DFT results

[RPBE on r²SCAN geometries] Ru2Al3 in I4/mmm, Mn migration by the vacancy mechanism, on Ru's site, paired with a vacancy of Ru (remark: not checked against measurements; an upper bound; activation energies built on it missed their lab check): migration barrier within the (001) plane = 3.00 eV, upper limit on the migration energy for diffusion in all three dimensions = 5.83 eV, maximum saddle-point energy of the dopant-moving jumps, with the lowest dopant–vacancy pair as zero = 2.30 eV
[RPBE] in-plane migration of the substitutional Zn plus Ru-site vacancy pair along the Σ3 (111)[1-10] symmetric tilt boundary of RuAl with the CsCl structure (remark: not checked against measurements): migration barrier Em, [1-10] direction = 2.47 eV, migration barrier Em, [11-2] direction = 2.47 eV, minimum migration barrier over directions, relative to the bulk value = 0.30 eV, migration barrier in the easiest direction minus the bulk's, plus the segregation energy = -0.69 eV
[optB86b-vdW on r²SCAN geometries] hafnium monocarbide in Fm-3m, Zn diffusing by the vacancy mechanism, on C's site, paired with a vacancy of C (remark: not checked against measurements; activation energies built on it missed their lab check): Em (3D) = 3.74 eV, maximum saddle-point energy of the dopant-moving jumps, with the lowest dopant–vacancy pair as zero = 2.14 eV
[RPBE on r²SCAN geometries] Ti2CN in I41/amd, migration of the Cd_Ti–V_Ti pair, an ordered alloy (remark: not checked against measurements; activation energies built on it missed their lab check): Em (3D) = 3.88 eV, maximum saddle-point energy of the dopant-moving jumps, with the lowest dopant–vacancy pair as zero = 1.31 eV
[r²SCAN] gallium(III) phosphide, interstitial Ge (Ge_i) diffusion, path: the lowest for long-range travel, charge +2 (remark: not checked against measurements): migration energy = 1.28 eV
[HSE] cassiterite (stannic oxide), interstitial Ag (Ag_i) diffusion, path: the lowest for long-range travel along one line, charge +1 (remark: not checked against measurements): migration energy = 0.13 eV, migration volume (positive if pressure raises the barrier) = 1.1 Å³, ∂Em/∂ε_biax in the (001) plane, tensile strain positive = -28 meV/%, smallest signed change in migration barrier per unit tensile strain over all orientations, uniaxial stress along [100] = -17 meV/%, largest (most positive) strain coefficient of the migration energy among orientations, under uniaxial tension along [100] = 5 meV/%
[r²SCAN] diffusion of the pair of substitutional Sb and a vacancy on Si sites along the (114)[1-10] symmetric tilt grain boundary in C11b MoSi2 (remark: not checked against measurements): migration barrier Em, [1-10] direction = 3.41 eV, migration barrier Em, [22-1] direction = 4.26 eV, minimum migration barrier over directions, relative to the bulk value = 2.44 eV, migration barrier in the easiest direction minus the bulk's, plus the segregation energy = -0.75 eV
[r²SCAN] RuTi in Pm-3m, Cr migration by the vacancy mechanism, on Ti's site, paired with a vacancy of Ti (remark: not checked against measurements; an upper bound; activation energies built on it missed their lab check): Em (3D) = 2.67 eV, maximum saddle-point energy of the dopant-moving jumps, with the lowest dopant–vacancy pair as zero = 2.55 eV
[PBEsol on r²SCAN geometries] TiTaN2 in I41/amd, Zn migration by the interstitial mechanism, an ordered alloy (remark: not checked against measurements): activation energy for migration in the [100] direction = 0.70 eV, Em (3D) = 0.80 eV, formation energy of the highest transition state for Zn migration, referenced to bulk Zn = 9.98 eV
[PBEsol on r²SCAN geometries] nickel disilicide in Fm-3m, interstitial Li (Li_i) diffusion (remark: not checked against measurements): Em (3D) = 2.30 eV, formation energy of the highest transition state for Li migration, referenced to bulk Li = 2.80 eV
[GGA-PBEsol] diffusion of the pair of substitutional P and a vacancy on Si sites along the (103)[010] symmetric tilt grain boundary in C11b WSi2 (remark: not checked against measurements): migration barrier Em, [010] direction = 1.65 eV, migration barrier Em, [-301] direction = 1.95 eV, minimum migration barrier over directions, relative to the bulk value = 0.69 eV, migration barrier in the easiest direction minus the bulk's, plus the segregation energy = -0.44 eV
[r²SCAN] diffusion of the pair of substitutional S and a vacancy on Cu sites along the Σ5 (310)[001] symmetric tilt grain boundary in θ-CuAl2 (remark: not checked against measurements; the defect's lowest form includes an antisite, and might come apart; a lower path may exist): migration barrier Em, [001] direction = 1.46 eV
[RPBE] Al8Mo3 in C2/m, Mo_i center, cell with β = 101° (remark: the same calculation in r2SCAN missed its lab check on diffusion in compounds; its lowest form is Mo on Al's site plus Al interstitial; a lower path may exist; the path runs obliquely to this direction): Em along c = 0.85 eV, activation energy for diffusion along c (formation + migration), stoichiometric crystal at 300 °C = 5.84 eV, activated-state energy for defect transport in the c direction, measured from the unreconstructed structure = 0.59 eV
[RPBE] diffusion of the interstitial H along the coincidence interface of C54 TiSi2(001) with Ti-terminated TiN(111), matched at 7:19 surface cells, rotated by 4.2°, TiN strained by -3.1% and -3.6%, with a the shortest axis and c the longest (remark: the same calculation in r2SCAN missed its lab check; an idealized interface; the host has moments that may be an artifact; not relaxed in its magnetic state; the interface was relaxed in a higher electronic state): migration barrier Em, [110] direction = 1.13 eV, Em in the plane, perpendicular to [110] = 1.13 eV, minimum migration barrier over directions, relative to the bulk value = 0.75 eV, migration barrier in the easiest direction minus the bulk's, plus the segregation energy = -0.26 eV
[GGA-PBEsol] theta-aluminum oxide, interstitial Zn (Zn_i) diffusion, path: the lowest for long-range travel along one line, charge +2 (remark: not checked against measurements): migration energy = 0.87 eV, migration volume (positive if pressure raises the barrier) = -0.3 Å³, ∂Em/∂ε_biax in the (001) plane, tensile strain positive = -188 meV/%, dE_m/dε (uniaxial stress ∥ [100], tensile ε > 0) = -38 meV/%
[RPBE on r²SCAN geometries] hafnium diboride in P6/mmm, La diffusing by the vacancy mechanism, on Hf's site, paired with a vacancy of Hf (remark: not checked against measurements; activation energies built on it missed their lab check): migration barrier within the (001) plane = 6.02 eV, upper limit on the migration energy for diffusion in all three dimensions = 9.25 eV, maximum saddle-point energy of the dopant-moving jumps, with the lowest dopant–vacancy pair as zero = 3.52 eV
[r²SCAN] diffusion of the pair of substitutional Nb and a vacancy on Al sites in bulk L12 Al3Sc (remark: not checked against measurements): Em = 1.36 eV
[optB86b-vdW on r²SCAN geometries] zirconium monocarbide in Fm-3m, Pt diffusing by the vacancy mechanism, on Zr's site, paired with a vacancy of Zr (remark: not checked against measurements; a lower path may be missing; activation energies built on it missed their lab check): Em (3D) = 5.64 eV, maximum saddle-point energy of the dopant-moving jumps, with the lowest dopant–vacancy pair as zero = 4.00 eV
[PBEsol on r²SCAN geometries] rhodium silicide in Pnma, interstitial Ta (Ta_i) diffusion, axes b < a < c (remark: not checked against measurements): activation energy for migration in the [010] direction = 1.39 eV, Em (3D) = 1.76 eV, formation energy of the highest transition state for Ta migration, referenced to bulk Ta = 5.33 eV, energy cost of the true interstitial over the most stable form, where it replaces a host atom on its site = 0.67 eV, migration barrier for purely interstitial diffusion, without occupying a host lattice site = 0.72 eV
[RPBE] diffusion of the pair of substitutional Al and a vacancy on Ta sites along the (10-11) twin boundary in WC-type TaN (remark: not checked against measurements): migration barrier Em, [1-210] direction = 2.54 eV, migration barrier Em, [10-1-2] direction = 3.66 eV
[GGA-PBEsol] diffusion of the interstitial Cu along the Σ9 (221)[1-10] symmetric tilt grain boundary in rock-salt TiN (remark: not checked against measurements; a path might leave an antisite behind): migration barrier Em, [11-4] direction = 4.73 eV, minimum migration barrier over directions, relative to the bulk value = 0.49 eV, migration barrier in the easiest direction minus the bulk's, plus the segregation energy = -5.99 eV
[r²SCAN] calcium fluoride in Fm-3m, migration of the Na_Ca–V_Ca pair, path: the lowest for long-range travel, charge -3 (remark: the pair may not be bound; not checked against measurements): migration energy = 2.01 eV, migration volume (positive if pressure raises the barrier) = 10.1 Å³, strain derivative of the migration barrier for biaxial strain in the (001) plane (tensile positive), minimum over orientations = -161 meV/%, biaxial strain sensitivity of the activation energy for migration, (001) plane, tension positive, signed maximum over orientations = 3 meV/%, smallest signed change in migration barrier per unit tensile strain over all orientations, uniaxial stress along [110] = -57 meV/%, largest (most positive) strain coefficient of the migration energy among orientations, under uniaxial tension along [110] = 59 meV/%
[optB86b-vdW on r²SCAN geometries] TiB2 in P6/mmm, Cr migration by the interstitial mechanism (remark: not checked against measurements): migration barrier within the (001) plane = 0.61 eV, Em (3D) = 2.22 eV
[HSE06 on r²SCAN geometries] TaB2 in P6/mmm, Ru migration by the interstitial mechanism (remark: not checked against measurements; a hybrid on so coarse a k-mesh is unreliable in a metal): migration barrier within the (001) plane = 4.23 eV
[PBEsol on r²SCAN geometries] IrSi in Pnma, Mg migration by the vacancy mechanism, on Si's site, paired with a vacancy of Si, axes b < a < c (remark: not checked against measurements; an upper bound; activation energies built on it missed their lab check): activation energy for migration in the [010] direction = 1.29 eV, upper limit on the migration energy for diffusion in all three dimensions = 2.05 eV, maximum saddle-point energy of the dopant-moving jumps, with the lowest dopant–vacancy pair as zero = 0.27 eV
[GGA-PBEsol] in-plane migration of the substitutional S plus Al-site vacancy pair along the Σ3 (112)[1-10] symmetric tilt boundary of NiAl with the CsCl structure (remark: not checked against measurements; may depend on the cell's width; the defect's lowest form includes an antisite, and might come apart; a path might leave an antisite behind; a lower path may exist): migration barrier Em, [1-10] direction = 2.06 eV, migration barrier Em, [11-1] direction = 2.19 eV, minimum migration barrier over directions, relative to the bulk value = -0.12 eV, migration barrier in the easiest direction minus the bulk's, plus the segregation energy = -0.81 eV
[r²SCAN] gallium(III) arsenide, interstitial Cr (Cr_i) diffusion, path: the lowest for long-range travel, charge +1: migration energy = 0.46 eV
[optB86b-vdW on r²SCAN geometries] dimolybdenum carbide in Pbcn, Mn diffusing by the vacancy mechanism, on Mo's site, paired with a vacancy of Mo, axes a < c < b (remark: not checked against measurements; a lower path may be missing; activation energies built on it missed their lab check): activation energy for migration in the [100] direction = 2.65 eV, upper estimate of the hopping barrier for two-dimensional migration within the (010) plane = 2.75 eV, upper limit on the migration energy for diffusion in all three dimensions = 2.75 eV, maximum saddle-point energy of the dopant-moving jumps, with the lowest dopant–vacancy pair as zero = 1.97 eV
[r²SCAN] zinc(II) selenide, interstitial F (F_i) diffusion, path: the lowest for long-range travel, charge -1 (remark: not checked against measurements): migration energy = 1.25 eV, migration volume (positive if pressure raises the barrier) = -1.4 Å³, strain derivative of the migration barrier for biaxial strain in the (001) plane (tensile positive), minimum over orientations = -35 meV/%, biaxial strain sensitivity of the activation energy for migration, (001) plane, tension positive, signed maximum over orientations = 25 meV/%, smallest signed change in migration barrier per unit tensile strain over all orientations, uniaxial stress along [110] = -61 meV/%, largest (most positive) strain coefficient of the migration energy among orientations, under uniaxial tension along [110] = 26 meV/%
[RPBE on r²SCAN geometries] tantalum hemicarbide in P-3m1, Pd diffusing by the vacancy mechanism, on Ta's site, paired with a vacancy of Ta (remark: not checked against measurements; activation energies built on it missed their lab check): migration barrier within the (001) plane = 3.15 eV, upper limit on the migration energy for diffusion in all three dimensions = 4.65 eV, maximum saddle-point energy of the dopant-moving jumps, with the lowest dopant–vacancy pair as zero = 2.38 eV
[optB86b-vdW on r²SCAN geometries] cobalt disilicide in Fm-3m, interstitial Fe (Fe_i) diffusion (remark: not checked against measurements): Em (3D) = 2.91 eV, formation energy of the highest transition state for Fe migration, referenced to bulk Fe = 2.21 eV
[PBEsol on r²SCAN geometries] tungsten carbide in P-6m2, interstitial Ta (Ta_i) diffusion (remark: not checked against measurements; a lower path may be missing): Em (3D) = 4.04 eV, formation energy of the highest transition state for Ta migration, referenced to bulk Ta = 15.12 eV, migration barrier for purely interstitial diffusion, without occupying a host lattice site = 3.32 eV